Relaxed structures from a DFT study of these cases:
- a bilayer of α-In2Se3-type In2Te3 (fourfold side down) in AbBcA BcCaB stacking; sites lettered from the bottom, anions in capitals
- a bilayer of α-In2Se3-type In2Te3 (fourfold side down) in AbBcA CaAbC stacking; sites lettered from the bottom, anions in capitals
- a bilayer of α-In2Se3-type In2Te3 (fourfold side down) midway between AbBcA BcCaB and AbBcA CaAbC stacking; sites lettered from the bottom, anions in capitals
- a bilayer of α-In2Se3-type In2Te3 (fourfold side down) in AbBcA AbBcA stacking; sites lettered from the bottom, anions in capitals
- a bilayer of α-In2Se3-type In2Te3 (fourfold side down) sliding from AbBcA BcCaB to AbBcA CaAbC stacking; sites lettered from the bottom, anions in capitals
- a bilayer of α-In2Se3-type In2Te3 (fourfold side down) with its upper layer shifted 1/6 of the cell's long diagonal from AbBcA AbBcA stacking; sites lettered from the bottom, anions in capitals
- a bilayer of α-In2Se3-type In2Te3 (fourfold side down) with its upper layer shifted 5/12 of the cell's long diagonal from AbBcA AbBcA stacking; sites lettered from the bottom, anions in capitals
- a bilayer of α-In2Se3-type In2Te3 (fourfold side down) with its upper layer shifted 7/12 of the cell's long diagonal from AbBcA AbBcA stacking; sites lettered from the bottom, anions in capitals

They can include metastable forms, forms that only their symmetry keeps from distorting, and reference structures, such as a clean host or a free molecule. Many lattices were held, and may come from another functional.

A free-standing sheet (4 In and 6 Te atoms), relaxed in r2SCAN+rVV10:
10
Lattice="3.7448 -2.1621 0 3.7448 2.1621 0 0 0 32" pbc="T T F"
Te 0 0 6.535
In 2.497 0 7.897
Te 2.497 0 10.618
In 4.993 0 12.418
Te 0 0 13.889
Te 0 0 18.113
In 2.497 0 19.476
Te 2.497 0 22.198
In 4.993 0 23.999
Te 0 0 25.466

A free-standing sheet (4 In and 6 Te atoms), relaxed in r2SCAN+rVV10 with the layers' lateral shift held:
10
Lattice="3.7448 -2.1621 0 3.7448 2.1621 0 0 0 32" pbc="T T F"
Te 0.269 0 6.885
In 2.773 0 8.248
Te 2.438 0 10.948
In 4.766 0 12.772
Te 7.229 0 14.241
Te 1.503 0 17.771
In 3.995 0 19.134
Te 3.666 0 21.836
In 6.029 0 23.654
Te 1.034 0 25.119

A free-standing sheet (4 In and 6 Te atoms), relaxed in r2SCAN+rVV10:
10
Lattice="3.7448 -2.1621 0 3.7448 2.1621 0 0 0 32" pbc="T T F"
Te 0 0 7.016
In 2.497 0 8.378
Te 2.497 0 11.1
In 4.993 0 12.899
Te 0 0 14.37
Te 2.497 0 17.633
In 4.993 0 18.995
Te 4.993 0 21.717
In 0 0 23.518
Te 2.497 0 24.985

A free-standing sheet (4 In and 6 Te atoms), relaxed in r2SCAN+rVV10 with the layers' lateral shift held:
10
Lattice="3.7448 -2.1621 0 3.7448 2.1621 0 0 0 32" pbc="T T F"
Te 7.369 0 6.987
In 2.373 0 8.349
Te 2.534 0 11.067
In 5.093 0 12.87
Te 0.107 0 14.34
Te 3.001 0 17.664
In 5.5 0 19.026
Te 5.662 0 21.744
In 0.723 0 23.548
Te 3.215 0 25.015

A free-standing sheet (4 In and 6 Te atoms), relaxed in r2SCAN+rVV10 with the layers' lateral shift held:
10
Lattice="3.7448 -2.1621 0 3.7448 2.1621 0 0 0 32" pbc="T T F"
Te 7.471 0 6.907
In 2.478 0 8.27
Te 2.499 0 10.992
In 5.006 0 12.79
Te 0.021 0 14.261
Te 3.751 0 17.741
In 6.252 0 19.103
Te 6.236 0 21.826
In 1.243 0 23.626
Te 3.74 0 25.093

A free-standing sheet (4 In and 6 Te atoms), relaxed in r2SCAN+rVV10 with the layers' lateral shift held:
10
Lattice="3.7448 -2.1621 0 3.7448 2.1621 0 0 0 32" pbc="T T F"
Te 0.056 0 6.942
In 2.554 0 8.304
Te 2.479 0 11.025
In 4.945 0 12.823
Te 7.44 0 14.295
Te 4.475 0 17.709
In 6.974 0 19.071
Te 6.828 0 21.789
In 1.783 0 23.592
Te 4.281 0 25.059

A free-standing sheet (4 In and 6 Te atoms), relaxed in r2SCAN+rVV10:
10
Lattice="3.7448 -2.1621 0 3.7448 2.1621 0 0 0 32" pbc="T T F"
Te 0 0 6.965
In 2.497 0 8.327
Te 2.497 0 11.05
In 4.993 0 12.846
Te 0 0 14.318
Te 4.993 0 17.684
In 0 0 19.046
Te 0 0 21.769
In 2.497 0 23.568
Te 4.993 0 25.036

A free-standing sheet (4 In and 6 Te atoms), relaxed in r2SCAN+rVV10 with the layers' lateral shift held:
10
Lattice="3.7448 -2.1621 0 3.7448 2.1621 0 0 0 32" pbc="T T F"
Te 7.486 0 7.083
In 2.493 0 8.445
Te 2.499 0 11.168
In 4.996 0 12.965
Te 0.002 0 14.436
Te 5.056 0 17.768
In 0.021 0 19.173
Te 1.736 0 21.374
In 4.743 0 23.372
Te 7.167 0 24.826

A free-standing sheet (2 In and 3 Te atoms), relaxed in r2SCAN+rVV10:
5
Lattice="3.7448 -2.1621 0 3.7448 2.1621 0 0 0 32" pbc="T T F"
Te 0 0 12.325
In 2.497 0 13.688
Te 2.497 0 16.408
In 4.993 0 18.21
Te 0 0 19.675

A free-standing sheet (4 In and 6 Te atoms), relaxed in rev-vdW-DF2:
10
Lattice="3.7648 -2.1736 0 3.7648 2.1736 0 0 0 33" pbc="T T F"
Te 0 0 7.023
In 2.51 0 8.404
Te 2.51 0 11.157
In 5.02 0 12.952
Te 0 0 14.447
Te 0 0 18.555
In 2.51 0 19.94
Te 2.51 0 22.693
In 5.02 0 24.491
Te 0 0 25.98

A free-standing sheet (4 In and 6 Te atoms), relaxed in rev-vdW-DF2 with the layers' lateral shift held:
10
Lattice="3.7648 -2.1736 0 3.7648 2.1736 0 0 0 33" pbc="T T F"
Te 0.386 0 7.493
In 2.906 0 8.876
Te 2.423 0 11.585
In 4.699 0 13.427
Te 7.154 0 14.922
Te 1.611 0 18.099
In 4.118 0 19.486
Te 3.653 0 22.201
In 5.98 0 24.035
Te 0.952 0 25.519

A free-standing sheet (4 In and 6 Te atoms), relaxed in rev-vdW-DF2:
10
Lattice="3.7648 -2.1736 0 3.7648 2.1736 0 0 0 33" pbc="T T F"
Te 0 0 7.561
In 2.51 0 8.941
Te 2.51 0 11.696
In 5.02 0 13.488
Te 0 0 14.986
Te 2.51 0 18.014
In 5.02 0 19.4
Te 5.02 0 22.157
In 0 0 23.955
Te 2.51 0 25.446

A free-standing sheet (4 In and 6 Te atoms), relaxed in rev-vdW-DF2 with the layers' lateral shift held:
10
Lattice="3.7648 -2.1736 0 3.7648 2.1736 0 0 0 33" pbc="T T F"
Te 7.359 0 7.543
In 2.335 0 8.924
Te 2.568 0 11.669
In 5.159 0 13.467
Te 0.149 0 14.965
Te 2.964 0 18.039
In 5.477 0 19.425
Te 5.716 0 22.171
In 0.769 0 23.975
Te 3.271 0 25.465

A free-standing sheet (4 In and 6 Te atoms), relaxed in rev-vdW-DF2 with the layers' lateral shift held:
10
Lattice="3.7648 -2.1736 0 3.7648 2.1736 0 0 0 33" pbc="T T F"
Te 7.445 0 7.43
In 2.423 0 8.811
Te 2.536 0 11.563
In 5.088 0 13.357
Te 0.078 0 14.855
Te 3.752 0 18.147
In 6.269 0 19.533
Te 6.274 0 22.288
In 1.264 0 24.085
Te 3.775 0 25.575

A free-standing sheet (4 In and 6 Te atoms), relaxed in rev-vdW-DF2 with the layers' lateral shift held:
10
Lattice="3.7648 -2.1736 0 3.7648 2.1736 0 0 0 33" pbc="T T F"
Te 0.052 0 7.449
In 2.563 0 8.83
Te 2.493 0 11.583
In 4.977 0 13.373
Te 7.484 0 14.872
Te 4.513 0 18.131
In 7.026 0 19.516
Te 6.856 0 22.266
In 1.782 0 24.067
Te 4.295 0 25.557

A free-standing sheet (4 In and 6 Te atoms), relaxed in rev-vdW-DF2:
10
Lattice="3.7648 -2.1736 0 3.7648 2.1736 0 0 0 33" pbc="T T F"
Te 0 0 7.469
In 2.51 0 8.85
Te 2.51 0 11.603
In 5.02 0 13.392
Te 0 0 14.891
Te 5.02 0 18.109
In 0 0 19.493
Te 0 0 22.25
In 2.51 0 24.048
Te 5.02 0 25.539

A free-standing sheet (4 In and 6 Te atoms), relaxed in rev-vdW-DF2 with the layers' lateral shift held:
10
Lattice="3.7648 -2.1736 0 3.7648 2.1736 0 0 0 33" pbc="T T F"
Te 0.016 0 7.624
In 2.527 0 9.008
Te 2.508 0 11.762
In 5.007 0 13.552
Te 7.511 0 15.049
Te 4.985 0 18.201
In 7.448 0 19.646
Te 1.814 0 21.765
In 4.833 0 23.783
Te 7.273 0 25.255

A free-standing sheet (4 In and 6 Te atoms), relaxed in optB86b-vdW:
10
Lattice="3.7553 -2.1681 0 3.7553 2.1681 0 0 0 33" pbc="T T F"
Te 0 0 7.032
In 2.504 0 8.417
Te 2.504 0 11.165
In 5.007 0 12.96
Te 0 0 14.456
Te 0 0 18.547
In 2.504 0 19.935
Te 2.504 0 22.684
In 5.007 0 24.48
Te 0 0 25.971

A free-standing sheet (4 In and 6 Te atoms), relaxed in optB86b-vdW with the layers' lateral shift held:
10
Lattice="3.7553 -2.1681 0 3.7553 2.1681 0 0 0 33" pbc="T T F"
Te 0.39 0 7.498
In 2.905 0 8.885
Te 2.41 0 11.587
In 4.684 0 13.428
Te 7.135 0 14.924
Te 1.612 0 18.098
In 4.114 0 19.488
Te 3.637 0 22.196
In 5.962 0 24.028
Te 0.948 0 25.514

A free-standing sheet (4 In and 6 Te atoms), relaxed in optB86b-vdW:
10
Lattice="3.7553 -2.1681 0 3.7553 2.1681 0 0 0 33" pbc="T T F"
Te 0 0 7.56
In 2.504 0 8.944
Te 2.504 0 11.695
In 5.007 0 13.487
Te 0 0 14.986
Te 2.504 0 18.015
In 5.007 0 19.404
Te 5.007 0 22.157
In 0 0 23.953
Te 2.504 0 25.445

A free-standing sheet (4 In and 6 Te atoms), relaxed in optB86b-vdW with the layers' lateral shift held:
10
Lattice="3.7553 -2.1681 0 3.7553 2.1681 0 0 0 33" pbc="T T F"
Te 7.332 0 7.544
In 2.32 0 8.929
Te 2.568 0 11.668
In 5.152 0 13.467
Te 0.153 0 14.965
Te 2.952 0 18.039
In 5.458 0 19.429
Te 5.705 0 22.17
In 0.77 0 23.973
Te 3.266 0 25.464

A free-standing sheet (4 In and 6 Te atoms), relaxed in optB86b-vdW with the layers' lateral shift held:
10
Lattice="3.7553 -2.1681 0 3.7553 2.1681 0 0 0 33" pbc="T T F"
Te 7.424 0 7.432
In 2.414 0 8.817
Te 2.531 0 11.564
In 5.076 0 13.357
Te 0.079 0 14.856
Te 3.744 0 18.146
In 6.254 0 19.534
Te 6.258 0 22.286
In 1.259 0 24.082
Te 3.764 0 25.573

A free-standing sheet (4 In and 6 Te atoms), relaxed in optB86b-vdW with the layers' lateral shift held:
10
Lattice="3.7553 -2.1681 0 3.7553 2.1681 0 0 0 33" pbc="T T F"
Te 0.059 0 7.452
In 2.565 0 8.837
Te 2.482 0 11.585
In 4.959 0 13.376
Te 7.46 0 14.876
Te 4.509 0 18.128
In 7.015 0 19.516
Te 6.835 0 22.262
In 1.772 0 24.062
Te 4.279 0 25.553

A free-standing sheet (4 In and 6 Te atoms), relaxed in optB86b-vdW:
10
Lattice="3.7553 -2.1681 0 3.7553 2.1681 0 0 0 33" pbc="T T F"
Te 0 0 7.471
In 2.504 0 8.856
Te 2.504 0 11.606
In 5.007 0 13.394
Te 0 0 14.895
Te 5.007 0 18.106
In 0 0 19.494
Te 0 0 22.247
In 2.504 0 24.043
Te 5.007 0 25.535

A free-standing sheet (4 In and 6 Te atoms), relaxed in optB86b-vdW with the layers' lateral shift held:
10
Lattice="3.7553 -2.1681 0 3.7553 2.1681 0 0 0 33" pbc="T T F"
Te 0.022 0 7.628
In 2.526 0 9.015
Te 2.5 0 11.765
In 4.989 0 13.556
Te 7.487 0 15.054
Te 4.956 0 18.203
In 7.413 0 19.652
Te 1.819 0 21.755
In 4.832 0 23.773
Te 7.267 0 25.246

A free-standing sheet (2 In and 3 Te atoms), relaxed in optB86b-vdW:
5
Lattice="3.7553 -2.1681 0 3.7553 2.1681 0 0 0 33" pbc="T T F"
Te 0 0 12.792
In 2.504 0 14.178
Te 2.504 0 16.923
In 5.007 0 18.722
Te 0 0 20.208

A free-standing sheet (2 In and 3 Te atoms), relaxed in LDA with the lattice free:
5
Lattice="3.693 -2.1322 0 3.693 2.1322 0 0 0 22" pbc="T T F"
Te 0 0 7.358
In 2.462 0 8.716
Te 2.462 0 11.418
In 4.924 0 13.177
Te 0 0 14.637

A free-standing sheet (4 In and 6 Te atoms), relaxed in LDA:
10
Lattice="3.693 -2.1322 0 3.693 2.1322 0 0 0 32" pbc="T T F"
Te 0 0 6.701
In 2.462 0 8.058
Te 2.462 0 10.762
In 4.924 0 12.517
Te 0 0 13.987
Te 0 0 18.015
In 2.462 0 19.374
Te 2.462 0 22.081
In 4.924 0 23.838
Te 0 0 25.302

A free-standing sheet (4 In and 6 Te atoms), relaxed in LDA with the layers' lateral shift held:
10
Lattice="3.693 -2.1322 0 3.693 2.1322 0 0 0 32" pbc="T T F"
Te 0.368 0 7.194
In 2.839 0 8.552
Te 2.369 0 11.216
In 4.625 0 13.008
Te 7.032 0 14.485
Te 1.561 0 17.534
In 4.016 0 18.899
Te 3.581 0 21.573
In 5.888 0 23.357
Te 0.957 0 24.818

A free-standing sheet (4 In and 6 Te atoms), relaxed in LDA:
10
Lattice="3.693 -2.1322 0 3.693 2.1322 0 0 0 32" pbc="T T F"
Te 0 0 7.279
In 2.462 0 8.635
Te 2.462 0 11.344
In 4.924 0 13.093
Te 0 0 14.574
Te 2.462 0 17.428
In 4.924 0 18.793
Te 4.924 0 21.504
In 0 0 23.26
Te 2.462 0 24.727

A free-standing sheet (4 In and 6 Te atoms), relaxed in LDA with the layers' lateral shift held:
10
Lattice="3.693 -2.1322 0 3.693 2.1322 0 0 0 32" pbc="T T F"
Te 7.222 0 7.259
In 2.294 0 8.615
Te 2.52 0 11.313
In 5.055 0 13.069
Te 0.143 0 14.549
Te 2.912 0 17.456
In 5.379 0 18.821
Te 5.606 0 21.522
In 0.749 0 23.284
Te 3.204 0 24.749

A free-standing sheet (4 In and 6 Te atoms), relaxed in LDA with the layers' lateral shift held:
10
Lattice="3.693 -2.1322 0 3.693 2.1322 0 0 0 32" pbc="T T F"
Te 7.324 0 7.13
In 2.399 0 8.487
Te 2.476 0 11.193
In 4.973 0 12.944
Te 0.061 0 14.423
Te 3.692 0 17.58
In 6.161 0 18.943
Te 6.149 0 21.653
In 1.23 0 23.409
Te 3.694 0 24.875

A free-standing sheet (4 In and 6 Te atoms), relaxed in LDA with the layers' lateral shift held:
10
Lattice="3.693 -2.1322 0 3.693 2.1322 0 0 0 32" pbc="T T F"
Te 0.05 0 7.151
In 2.513 0 8.508
Te 2.44 0 11.213
In 4.885 0 12.962
Te 7.346 0 14.442
Te 4.41 0 17.562
In 6.874 0 18.924
Te 6.728 0 21.632
In 1.764 0 23.389
Te 4.228 0 24.856

A free-standing sheet (4 In and 6 Te atoms), relaxed in LDA:
10
Lattice="3.693 -2.1322 0 3.693 2.1322 0 0 0 32" pbc="T T F"
Te 0 0 7.177
In 2.462 0 8.534
Te 2.462 0 11.24
In 4.924 0 12.987
Te 0 0 14.467
Te 4.924 0 17.535
In 0 0 18.896
Te 0 0 21.609
In 2.462 0 23.363
Te 4.924 0 24.831

A free-standing sheet (4 In and 6 Te atoms), relaxed in LDA with the layers' lateral shift held:
10
Lattice="3.693 -2.1322 0 3.693 2.1322 0 0 0 32" pbc="T T F"
Te 0.037 0 7.343
In 2.5 0 8.702
Te 2.456 0 11.41
In 4.894 0 13.159
Te 7.347 0 14.638
Te 4.84 0 17.635
In 7.258 0 19.068
Te 1.821 0 21.096
In 4.766 0 23.072
Te 7.166 0 24.515

A free-standing sheet (2 In and 3 Te atoms), relaxed in LDA:
5
Lattice="3.693 -2.1322 0 3.693 2.1322 0 0 0 32" pbc="T T F"
Te 0 0 12.361
In 2.462 0 13.718
Te 2.462 0 16.421
In 4.924 0 18.179
Te 0 0 19.639

A free-standing sheet (4 In and 6 Te atoms), relaxed in r2SCAN+rVV10 with the layers' lateral shift held:
10
Lattice="3.7448 -2.1621 0 3.7448 2.1621 0 0 0 32" pbc="T T F"
Te 3.723 2.024 6.882
In 2.475 -0.143 8.245
Te 2.497 0.036 10.96
In 5.01 0.117 12.766
Te 3.771 -2.035 14.236
Te 3.768 0.368 17.77
In 6.268 0.368 19.133
Te 6.226 0.604 21.844
In 1.229 0.685 23.652
Te 3.73 0.678 25.118
